Within HSE06, LuTa2Ge2 (space group I4/mmm) is found to have a calculated E_gap of 0.0 eV.
Cd4SeTe5Zn2 (space group Cm, no. 8) was studied in HSE06, where its calculated E_gap equals 1.5 eV.
Within PBEsol, F6InZn (space group R-3, no. 148) is found to have a lowest Γ-point phonon frequency excluding acoustic modes (imaginary reported as negative) of 95.02 1/cm.
NPSe (space group I2_12_12_1, no. 24) was studied in r2SCAN (remark: without LO-TO splitting), where its highest optical phonon frequency at Γ equals 1104 1/cm.
Cl6GaLuRb2 (space group R-3, no. 148) was studied in PBEsol, where its mean high-frequency relative permittivity equals 3.213, its zero-frequency electronic refractive index (directional average) equals 1.792 and its Δn (n_e − n_o) equals -0.031.
Within r2SCAN, Zr4SnGe (space group Imma) is found to have an average volume per atom of 22 Å^3/atom.
In2Mg (space group R32, no. 155) was studied in r2SCAN, where its formation energy per atom equals -0.1 eV atom⁻¹.
Within r2SCAN, CdCuHgMgO4 (space group Cm, no. 8) is found to have a formation energy per atom of -1.2 eV atom⁻¹.
Within HISS, CoMnSnTi (space group F-43m, no. 216) is found to have a lowest Γ-point phonon frequency excluding acoustic modes (imaginary reported as negative) of 242.4 1/cm.
Within PBEsol, InMgPt (space group F-43m, no. 216) is found to have a density of electronic states g(E) within roughly 0.2 eV on either side of the Fermi level of 0.446 states/eV per atom, an average band velocity magnitude at E_F of 8.918 10⁵ m/s, an arithmetic mean of the Voigt and Reuss shear moduli of 24.25 GPa, a modulus of elasticity (Hill average) of 66.95 GPa, an elastic stiffness c11 of 128.0 GPa and an elastic stiffness c12 of 76.17 GPa.
Within PBEsol, CuPS3 (space group P4_2/mnm, no. 136) (+3.6% [001] uniaxial strain) (remark: doubtful) is found to have a mean high-frequency relative permittivity of 7.790 and a zero-frequency electronic refractive index (directional average) of 2.791.
GaAlBAs3 (space group P3m1) (at 7.5 GPa) was studied in HSE06, where its calculated direct gap E_g,dir equals 1.309 eV.
Within HSE06, AgAuCa2Te6Y2 (space group Amm2, no. 38) is found to have a calculated E_gap of 1.3 eV.
Within MS1, LiInTe2 (space group P-3m1) (-1.5% uniaxial strain along [11-20]) is found to have an average volume per atom of 27 Å^3/atom.
PtSiSn2Sr (space group I4mm, no. 107) was studied in r2SCAN+rVV10, where its formation energy per atom equals -0.7 eV atom⁻¹.
Within GW (G0W0 from HSE06), stannite Cu2SiTe4Zn (space group I-42m, no. 121) is found to have a calculated E_gap of 1.1 eV. In experiments on Cu2SiTe4Zn (I-42m), the band gap is 1.47 eV (stannite, 300 K, direct).
Al7Pt (space group Fm-3m, no. 225) was studied in r2SCAN+SOC, where its formation energy per atom equals -0.3 eV atom⁻¹.
CaO2Sr (space group P4/mmm, no. 123) was studied in r2SCAN+D4, where its static dielectric constant κ equals 24.
Cs2AcLaSeS3 (space group Pm) was studied in PET-MAD-S 1.6 (machine-learned potential), where its average volume per atom equals 34 Å^3/atom.
HfNb2Se6 (space group P-31m, no. 162) was studied in PBEsol+DMFT, where its calculated E_gap equals 0.0 eV.
Within B1WC, AlInS2 (space group Cc, no. 9) is found to have a calculated direct gap E_g,dir of 2.066 eV.
AsS2Te (space group P1, no. 1) was studied in r2SCAN+D3(BJ), where its average volume per atom equals 29 Å^3/atom.
AsGa4N3 (space group P3m1, no. 156) was studied in AM05, where its calculated E_gap equals 0.0 eV.
Within SevenNet-0 (machine-learned potential), Ga5As4Sb (space group R3m) is found to have a bulk modulus B of 52 GPa.
Bi2GeSe6Si (space group P31m, no. 157) was studied in r2SCAN+rVV10 (remark: doubtful: it includes the strain energy of another functional's geometry), where its energy relative to the composition-weighted average of SiBiSe3 and GeBiSe3 in their P-31m forms equals -1.497 meV/atom.
YPd2Sn (space group Fm-3m) (at 10 GPa) was studied in AM05, where its density of electronic states g(E) within roughly 0.2 eV on either side of the Fermi level equals 0.495 states/eV per atom and its average band velocity magnitude at E_F equals 4.963 10⁵ m/s.
Ga4TaV3 (space group Cm, no. 8) was studied in PBEsol (remark: doubtful: the cells may differ in a second way, such as a distortion that only some of them made, so their differences needn't come from the stated change), where its highest zone-center phonon frequency of the computed cell equals 295.2 1/cm.
CuMgYZn (space group F-43m, no. 216) (at the lattice parameters of MgScCuZn) was studied in r2SCAN, where its calculated E_gap equals 0.0 eV.
XA-type AlFeMn2 (at the lattice parameters of Mn2FeGa) was studied in PBEsol (remark: doubtful), where its lowest Γ-point phonon frequency excluding acoustic modes (imaginary reported as negative) equals 196.5 1/cm.
Hg2Zn3S2Te3 (space group R3m) was studied in PBE0+SOC, where its average volume per atom equals 27 Å^3/atom.
SnSi6C7 (space group R3m) was studied in HSE06, where its calculated E_gap equals 1.6 eV.
Mg2O5Zn3 (space group I-4m2, no. 119) (pressure: 1.5 GPa) was studied in MVS, where its calculated direct gap E_g,dir equals 2.162 eV. As measured, Zn0.6Mg0.4O (alloy, wurtzite, P63mc) has an optical gap of 4.35 eV (film, 298 K, approximate, excitonic absorption edge, barrier layers, optical transmittance).